Simulation summary

According to r2SCAN+rVV10, monoclinic Ba3P2S8 (P2_1/c) has an electron density-of-states effective mass of 0.59 m_0, an effective density of states in the conduction band at room temperature of 1.1e+19 per cm³, an energy difference between the first and second conduction bands of 0.18 eV, a hole effective mass m_h* of 1.1 m_0, a m_dh* of 1.4 m_0 and a valence-band effective DOS at room temperature of 4e+19 per cm³.
At the r2SCAN+rVV10 level, TlNbOCl4 (Pbca) shows an electron density-of-states effective mass of 4.0 m_0, an effective density of states in the conduction band at room temperature of 2e+20 per cm³, an energy difference between the first and second conduction bands of 0.00 eV, a hole effective mass m_h* of 1.6 m_0, a m_dh* of 2.0 m_0 and a valence-band effective DOS at room temperature of 6.9e+19 per cm³.
At the r2SCAN+U level, tetragonal calcium magnesium vanadium oxide Ca3Mg2V3O12 (I4_1/acd) shows an electron density-of-states effective mass of 13 m_0, an effective density of states in the conduction band at room temperature of 1.1e+21 per cm³, an energy separation to the next conduction band of the same spin of 0.00 eV, an energy separation to the opposite-spin conduction band minimum of 0.01 eV, a hole effective mass m_h* of 13 m_0 and a m_dh* of 4.6 m_0.
According to r2SCAN+rVV10, rhombohedral bismuth sulfide Bi2S3 (R-3c) has an electron density-of-states effective mass of 1.3 m_0, an effective density of states in the conduction band at room temperature of 3.9e+19 per cm³, an energy difference between the first and second conduction bands of 0.51 eV, a hole effective mass m_h* of 0.35 m_0, a m_dh* of 0.60 m_0 and a valence-band effective DOS at room temperature of 1.2e+19 per cm³.
According to r2SCAN+rVV10, C10H14ClMnN5O5 (P-1) has an electron density-of-states effective mass of 9.3 m_0, an effective density of states in the conduction band at room temperature of 7.2e+20 per cm³, an energy separation to the next conduction band of the same spin of 0.04 eV, a m_dh* of 15 m_0, a valence-band effective DOS at room temperature of 1.5e+21 per cm³ and an E(VB) − E(VB−1) in the spin channel of the valence-band maximum of 0.16 eV.
At the DFT (r2SCAN) level, tetragonal cesium actinium titanium oxide Cs2Ac2Ti3O10 (I4/mmm) shows an electron density-of-states effective mass of 1.2 m_0, an effective density of states in the conduction band at room temperature of 3.1e+19 per cm³, an energy difference between the first and second conduction bands of 0.56 eV, a hole effective mass m_h* of 3.2 m_0, a m_dh* of 7.0 m_0 and a valence-band effective DOS at room temperature of 4.6e+20 per cm³.
At the DFT (r2SCAN) level, rhombohedral lithium osmium hydride Li4OsH6 (R-3c) shows an electron density-of-states effective mass of 1.9 m_0, an effective density of states in the conduction band at room temperature of 6.7e+19 per cm³, an energy difference between the first and second conduction bands of 0.00 eV, a hole effective mass m_h* of 6.3 m_0, a m_dh* of 9.9 m_0 and a valence-band effective DOS at room temperature of 7.8e+20 per cm³.
At the r2SCAN+rVV10 level, SmDyBr3 (C2/m) shows an electron density-of-states effective mass of 4.3 m_0, an effective density of states in the conduction band at room temperature of 2.2e+20 per cm³, an energy difference between the first and second conduction bands of 0.01 eV, a hole effective mass m_h* of 2.9 m_0, a m_dh* of 6.3 m_0 and a valence-band effective DOS at room temperature of 3.9e+20 per cm³.
According to DFT (r2SCAN), RbLi6NpO6 (R-3m) has an electron density-of-states effective mass of 13 m_0, an effective density of states in the conduction band at room temperature of 1.2e+21 per cm³, an energy separation to the next conduction band of the same spin of 0.00 eV, an energy separation to the opposite-spin conduction band minimum of 0.49 eV, a hole effective mass m_h* of 19 m_0 and a m_dh* of 7.4 m_0.
At the DFT (r2SCAN) level, SnGeO4 (Cmmm) shows an electron density-of-states effective mass of 0.23 m_0, an effective density of states in the conduction band at room temperature of 2.7e+18 per cm³, an energy difference between the first and second conduction bands of 4.57 eV, a hole effective mass m_h* of 1.5 m_0, a m_dh* of 1.5 m_0 and a valence-band effective DOS at room temperature of 4.4e+19 per cm³.
At the r2SCAN+U level, tetragonal cadmium nickel fluoride Cd2NiF6 (P4_2/mnm) shows an electron density-of-states effective mass of 0.48 m_0, an effective density of states in the conduction band at room temperature of 8.2e+18 per cm³, an energy separation to the next conduction band of the same spin of 1.54 eV, a hole effective mass m_h* of 4.1 m_0, a m_dh* of 3.4 m_0 and a valence-band effective DOS at room temperature of 1.5e+20 per cm³.
At the DFT (r2SCAN) level, cubic lithium aluminum germanide LiAlGe (F-43m) shows an electron density-of-states effective mass of 0.62 m_0, an effective density of states in the conduction band at room temperature of 1.2e+19 per cm³, an energy difference between the first and second conduction bands of 1.06 eV, a hole effective mass m_h* of 0.23 m_0, a m_dh* of 1.0 m_0 and a valence-band effective DOS at room temperature of 2.6e+19 per cm³.
At the r2SCAN+rVV10 level, tetragonal NbP2Se8 (P-4n2) shows an electron density-of-states effective mass of 3.6 m_0, an effective density of states in the conduction band at room temperature of 1.7e+20 per cm³, an energy difference between the first and second conduction bands of 0.02 eV, a hole effective mass m_h* of 3.3 m_0, a m_dh* of 5.3 m_0 and a valence-band effective DOS at room temperature of 3.1e+20 per cm³.
According to DFT (r2SCAN), orthorhombic zinc beryllium oxide Zn2BeO3 (Imm2) has an electron density-of-states effective mass of 0.31 m_0, an effective density of states in the conduction band at room temperature of 4.4e+18 per cm³, a hole effective mass m_h* of 1.3 m_0, a m_dh* of 2.3 m_0, a valence-band effective DOS at room temperature of 8.8e+19 per cm³ and a ΔE(VB1–VB2) of 0.11 eV.
At the r2SCAN+U level, monoclinic MgCrSi2O6 (C2/c) shows an electron density-of-states effective mass of 5.2 m_0, an effective density of states in the conduction band at room temperature of 3e+20 per cm³, an energy separation to the next conduction band of the same spin of 0.96 eV, a m_dh* of 24 m_0, a valence-band effective DOS at room temperature of 3e+21 per cm³ and an E(VB) − E(VB−1) in the spin channel of the valence-band maximum of 0.69 eV.
According to r2SCAN+U+rVV10, monoclinic AgMnBrCl6 (C2) has an electron density-of-states effective mass of 7.7 m_0, an effective density of states in the conduction band at room temperature of 5.4e+20 per cm³, an energy separation to the next conduction band of the same spin of 0.28 eV, a hole effective mass m_h* of 3.1 m_0, a m_dh* of 4.6 m_0 and a valence-band effective DOS at room temperature of 2.5e+20 per cm³.
At the DFT (r2SCAN) level, tetragonal cesium zinc arsenide CsZn4As3 (P4/mmm) shows an electron density-of-states effective mass of 0.54 m_0, an effective density of states in the conduction band at room temperature of 1e+19 per cm³, an energy difference between the first and second conduction bands of 1.08 eV, a hole effective mass m_h* of 0.47 m_0, a m_dh* of 1.6 m_0 and a valence-band effective DOS at room temperature of 4.9e+19 per cm³.
At the r2SCAN+rVV10 level, Eu(NH3)2Br2 (C2/m) shows an electron density-of-states effective mass of 0.25 m_0, an effective density of states in the conduction band at room temperature of 3.1e+18 per cm³, an energy separation to the next conduction band of the same spin of 0.52 eV, an energy separation to the opposite-spin conduction band minimum of 0.14 eV, a m_dh* of 27 m_0 and a valence-band effective DOS at room temperature of 3.6e+21 per cm³.
At the r2SCAN+rVV10 level, triclinic C18H20N2NiO4 (P-1) shows an electron density-of-states effective mass of 23 m_0, an effective density of states in the conduction band at room temperature of 2.8e+21 per cm³, an energy difference between the first and second conduction bands of 0.31 eV, a hole effective mass m_h* of 6.3 m_0, a m_dh* of 8.9 m_0 and a valence-band effective DOS at room temperature of 6.6e+20 per cm³.
According to DFT (r2SCAN), monoclinic potassium lanthanum palladium oxide KLaPdO3 (C2/m) has an electron density-of-states effective mass of 2.0 m_0, an effective density of states in the conduction band at room temperature of 6.9e+19 per cm³, an energy difference between the first and second conduction bands of 0.12 eV, a hole effective mass m_h* of 3.4 m_0, a m_dh* of 7.2 m_0 and a valence-band effective DOS at room temperature of 4.9e+20 per cm³.
At the DFT (r2SCAN) level, monoclinic RbC4N5 (P2_1/c) shows an electron density-of-states effective mass of 7.8 m_0, an effective density of states in the conduction band at room temperature of 5.5e+20 per cm³, an energy difference between the first and second conduction bands of 0.00 eV, a hole effective mass m_h* of 25 m_0, a m_dh* of 13 m_0 and a valence-band effective DOS at room temperature of 1.2e+21 per cm³.
At the r2SCAN+rVV10 level, orthorhombic Ag2SiTe3 (Cmc2_1) shows an electron density-of-states effective mass of 0.37 m_0, an effective density of states in the conduction band at room temperature of 5.6e+18 per cm³, an energy difference between the first and second conduction bands of 0.30 eV, a hole effective mass m_h* of 0.58 m_0, a m_dh* of 0.95 m_0 and a valence-band effective DOS at room temperature of 2.3e+19 per cm³.
According to DFT (r2SCAN), cubic potassium copper zinc fluoride K4CuZn3F12 (Im-3m) has an electron density-of-states effective mass of 18 m_0, an effective density of states in the conduction band at room temperature of 1.9e+21 per cm³, an energy separation to the next conduction band of the same spin of 2.47 eV, a hole effective mass m_h* of 5.5 m_0, a m_dh* of 4.6 m_0 and a valence-band effective DOS at room temperature of 2.4e+20 per cm³.
At the DFT (r2SCAN) level, Na2Ta2SeS3 (P3m1) shows an electron density-of-states effective mass of 1.9 m_0, an effective density of states in the conduction band at room temperature of 6.5e+19 per cm³, an energy difference between the first and second conduction bands of 0.67 eV, a hole effective mass m_h* of 0.64 m_0, a m_dh* of 0.65 m_0 and a valence-band effective DOS at room temperature of 1.3e+19 per cm³.
According to DFT (r2SCAN), Sr3(PO4)2 (Cmce) has an electron density-of-states effective mass of 0.50 m_0, an effective density of states in the conduction band at room temperature of 9e+18 per cm³, an energy difference between the first and second conduction bands of 0.57 eV, a hole effective mass m_h* of 21 m_0, a m_dh* of 15 m_0 and a valence-band effective DOS at room temperature of 1.4e+21 per cm³.
At the DFT (r2SCAN) level, cubic potassium scandium gallium fluoride K2ScGaF6 (Fm-3m) shows an electron density-of-states effective mass of 4.7 m_0, an effective density of states in the conduction band at room temperature of 2.6e+20 per cm³, an energy difference between the first and second conduction bands of 0.16 eV, a hole effective mass m_h* of 1.4 m_0, a m_dh* of 3.2 m_0 and a valence-band effective DOS at room temperature of 1.4e+20 per cm³.
At the DFT (r2SCAN) level, orthorhombic lithium rhodium zirconium oxide LiRhZrO4 (Imma) shows an electron density-of-states effective mass of 0.86 m_0, an effective density of states in the conduction band at room temperature of 2e+19 per cm³, an energy difference between the first and second conduction bands of 0.44 eV, a hole effective mass m_h* of 1.9 m_0, a m_dh* of 2.0 m_0 and a valence-band effective DOS at room temperature of 7.1e+19 per cm³.
According to r2SCAN+rVV10, BaSrPI (R3m) has an electron density-of-states effective mass of 1.1 m_0, an effective density of states in the conduction band at room temperature of 3e+19 per cm³, an energy difference between the first and second conduction bands of 1.74 eV, a hole effective mass m_h* of 4.5 m_0, a m_dh* of 15 m_0 and a valence-band effective DOS at room temperature of 1.5e+21 per cm³.
At the r2SCAN+rVV10 level, hexagonal Rb-K-Bi compound RbK2Bi (P-6m2) shows an electron density-of-states effective mass of 0.11 m_0, an effective density of states in the conduction band at room temperature of 9.5e+17 per cm³, an energy difference between the first and second conduction bands of 1.94 eV, a hole effective mass m_h* of 4.1 m_0, a m_dh* of 7.6 m_0 and a valence-band effective DOS at room temperature of 5.3e+20 per cm³.
At the DFT (r2SCAN) level, orthorhombic K3Ti(O2)2F3 (Cmcm) shows an electron density-of-states effective mass of 7.9 m_0, an effective density of states in the conduction band at room temperature of 5.5e+20 per cm³, an energy difference between the first and second conduction bands of 0.00 eV, a hole effective mass m_h* of 12 m_0, a m_dh* of 11 m_0 and a valence-band effective DOS at room temperature of 8.6e+20 per cm³.
According to DFT (r2SCAN), orthorhombic indium zirconium fluoride In2ZrF11 (Ibam) has an electron density-of-states effective mass of 14 m_0, an effective density of states in the conduction band at room temperature of 1.3e+21 per cm³, an energy separation to the next conduction band of the same spin of 0.00 eV, an energy separation to the opposite-spin conduction band minimum of 4.39 eV, a hole effective mass m_h* of 12 m_0 and a m_dh* of 5.7 m_0.
At the DFT (r2SCAN) level, monoclinic ZnGa2Se2S2 (C2) shows an electron density-of-states effective mass of 0.21 m_0, an effective density of states in the conduction band at room temperature of 2.5e+18 per cm³, an energy difference between the first and second conduction bands of 0.91 eV, a hole effective mass m_h* of 0.67 m_0, a m_dh* of 1.3 m_0 and a valence-band effective DOS at room temperature of 3.8e+19 per cm³.